Hf$_3$NbPd$_2$ in #99 / PET-OMat-S (machine-learned potential) / Hill-averaged shear modulus G$_H$: 40.24 GPa / Young's modulus (Voigt–Reuss–Hill average): 110.1 GPa / elastic constant C$_{11}$: 192.3 GPa / elastic constant C$_{12}$: 102.4 GPa / elastic constant C$_{13}$: 128.6 GPa / elastic constant C$_{33}$: 149.5 GPa
Pb$_2$CdI$_6$ in #162 / PBEsol+D3 / V/N: 38.1 Å³ per atom
CsHS in #11, ε$_{biax}$ = -0.5% in the (010) plane / r²SCAN / V/N: 31.0 Å³ per atom
Cr$_6$PdPtN$_2$ in #225, shear strain of +2.25% between the [001] and [110] directions / HSE12s / theoretical energy gap: 0.00 eV